Simulation summary

zinc-blende aluminum monophosphide in F-43m, no. 216, O on the P site, charge state +1, off-center O, free-carrier scattering neglected, defect concentration 1×10²⁰ cm⁻³
functional: r2SCAN + T-matrix and Boltzmann transport
remark: this method missed its lab check on dopants that give free carriers; the defect's scattering is probably a little low
mean phonon-defect scattering rate (1 THz): 0.16 ns⁻¹
mean phonon-defect scattering rate (1.5 THz): 1.0 ns⁻¹
mean phonon-defect scattering rate (2 THz): 4.3 ns⁻¹
mean phonon-defect scattering rate (3 THz): 51 ns⁻¹
mean phonon-defect scattering rate (4 THz): 86 ns⁻¹
mean phonon-defect scattering rate (6 THz): 110 ns⁻¹

OSG network (SiCOH) of composition Si$_{27}$C$_{18}$O$_{45}$H$_{54}$ with 1.5 silicon atoms per CH3 group, one CO molecule, in the limiting constriction of one cell, whose centre lies 1.38 Å from the nearest atom of the undistorted network, shortest contact 2.39 Å for O···H
functional: r2SCAN+rVV10
remark: the glass is a bond-switching model; one of the path's saddles is unconfirmed, so the barrier may be too low
length of the hop over the barrier: 6.5 Å
largest net move of an atom of the glass in the hop over the barrier: 1.8 Å
barrier of that single hop from its shallower side (at coarser settings): 0.35 eV
barrier of that single hop from its deeper side (at coarser settings): 0.48 eV

the reaction CH2C(O)CHN(CH2)CH2O* → CH2NCHC(CH2)O* + HCHO* on Cu(111)
functional: harmonic transition-state theory on RPBE//rev-vdW-DF2
log10 of the forward rate constant in s⁻¹ (200 °C): 6.4
log10 of the forward rate constant in s⁻¹ (300 °C): 7.7
log10 of the forward rate constant in s⁻¹ (400 °C): 8.7
log10 of the backward rate constant in s⁻¹ (300 °C, per site at unit coverages): 10.8

the reaction CHCO* → CHC* + O* on Ru(10-11)
functional: harmonic transition-state theory on RPBE//rev-vdW-DF2
log10 of the forward rate constant in s⁻¹ (200 °C): 4.7
log10 of the forward rate constant in s⁻¹ (300 °C): 6.1
log10 of the forward rate constant in s⁻¹ (400 °C): 7.1
log10 of the backward rate constant in s⁻¹ (300 °C, per site at unit coverages): -2.4

2×1 reconstruction of the clean Si(001) surface, reaction B2H6(g) → BH3* + BH3* (dissociative adsorption; the two halves go to opposite ends of two neighbouring dimers) at whichever two nearby dimer atoms give the lowest path (bare Si and bare Si), 2.36 nm² supercell
functional: r2SCAN+rVV10
length of the new B-Si bond in the product (shorter of two): 2.01 Å
length of the new B-Si bond in the product (longer of two): 2.04 Å

the gas-phase ion-pair formation e⁻ + SnMe3(OAc) → SnMe2(OAc)⁺ + CH3⁻ + e⁻
functional: ωB97M-V//ωB97X-D3(BJ)
remark: not checked against measurements
thermochemical threshold energy at 0 K: 8.77 eV

diffusion of the Mo vacancy in bulk tetragonal MoSi2
functional: GGA-PBEsol
remark: the same calculation in r2SCAN missed its lab check
migration barrier: 5.62 eV

amorphous Al2O3 with 7.2 OH per nm², reaction O-H* + SiMe3(NMe2) → O-SiMe3* + HNMe2 (SiMe3(NMe2) = (dimethylamino)trimethylsilane), 1.11 nm² cell
functional: ωB97M-V//r2SCAN+rVV10
remark: not checked against measurements; one patch of a glass that a learned potential made; the gaseous product is hardly bound there; the slab has a lower form
reaction energy (from the separated reactants to the adsorbed products): -0.47 eV

interstitial O in amorphous Ga-Zn oxide (Ga:Zn = 2:1), at a site where it rests at charge 0 as a peroxide ion, with O bonded to Ga at 1.89 Å, Zn at 2.22 Å, and O bonded to Ga at 1.86 Å, Zn at 2.05 Å, Fermi level at the conduction band minimum, against ½O2
functional: HSE
remark: a learned potential made the glass; not checked against measurements, and a related check on crystals missed; a single hole may be bound too weakly; one site in one model
formation energy (charge -1): -0.26 eV

aluminium in Fm-3m, no. 225, Mn-F complex (substitutional Mn and off-center substitutional F on two Al sites), cell with 108 lattice sites, actual separation 4.26 Å, nominal site separation 2.82 Å, no bridging host atom, F 3-fold coordinated to Al
functional: RPBE on rescaled r2SCAN geometries
remark: the same calculation in r2SCAN missed its lab check on indium's pairs in Cu and Ag; takes r2SCAN's k-mesh correction, which is too large for this functional; may include binding to the vacancy beside F; may not be converged with the k-mesh
binding energy (positive if they attract): -0.061 eV

GaAs (F-43m) with Si on 1.56% of the Ga sites (3.4×10²⁰ cm⁻³), periodic array of neutral dopants, at the undoped r2SCAN lattice, no spin-orbit coupling
functional: LAK on r2SCAN geometries
remark: not checked against measurements; the sampled k-points may miss some valleys
Fermi level above the conduction band edge: 0.507 eV

low-density a-InGaZnO$_4$ (ρ = 5.24 g/cm³), Ga atom (neighbours O at 1.86, 1.86, 1.91 and 1.92 Å; nearest metal Ga at 2.97 Å; 5.27 Å from the defect) at an O vacancy (charge +1; the missing O was bonded to 1 In and 2 Zn; nearest metals Zn at 1.7 Å, In at 2.2 Å, Zn at 2.3 Å, Zn at 3.7 Å and In at 4.0 Å)
functional: LAK on r2SCAN geometries
remark: a learned potential made the glass; this form is never the stable one in HSE06
net s spin on the atom (in its PAW sphere): 0.001 electrons
net p spin on the atom (in its PAW sphere): 0.001 electrons
net d spin on the atom (in its PAW sphere): 0.001 electrons

low quartz (silicon(IV) oxide), C on the O site neighboring C on the O site, charge +1, spin 1/2, about C1 symmetry, nucleus: Si with 3 O at 1.60 to 1.61 Å and 1 C at 1.87 Å, 1.87 Å from the atom with the most spin
functional: DD-PBE0 on HSE06 geometries
remark: this charge is never the stable one; the isotropic part lacks core polarization
isotropic ²⁹Si hyperfine coupling a: -37.5 MHz
axial ²⁹Si hyperfine coupling b (A∥ = a + 2b): -5.28 MHz

amorphous HfO$_2$ surface with an OH density of 6.7 nm⁻², reaction O-H* + Zr(NMe2)4 → O-Zr(NMe2)3* + HNMe2 (Zr(NMe2)4 = tetrakis(dimethylamido)zirconium), A = 1.19 nm², P = 10 Pa
functional: transition-state theory on r2SCAN+rVV10
remark: not checked against measurements; an upper limit; one patch of a glass that a learned potential made; with estimated vibrations
Arrhenius activation energy of desorption of the gaseous product (250 °C): 0.92 eV
log10 of the prefactor of desorption of the gaseous product in s⁻¹ (250 °C): 19.2
log10 of the rate constant of desorption of the gaseous product in s⁻¹ (250 °C): 10.4

gas-phase ion-pair formation e⁻ + Ti(NEt2) → Ti⁻ + NEt2⁺ (rearranged) + e⁻
functional: CCSD(T)//ωB97X-D3(BJ)
remark: not checked against measurements; a ground state's spin is unsure
thermochemical threshold energy at 0 K: 8.07 eV

bare NiAl(110) surface, MoCl5 adsorbed on a full inhibitor layer of aniline (bound by aniline → C6H6N* + ½ H2; 4.3 per nm²), less one molecule per cell,, A = 0.92 nm², P = 10 Pa
functional: transition-state theory on r2SCAN+rVV10
remark: not checked against measurements; the inhibitors move aside, over an unknown barrier; with estimated vibrations
log10 of the equilibrium fractional coverage by the intact molecule, ignoring reactions (400 °C): 0.0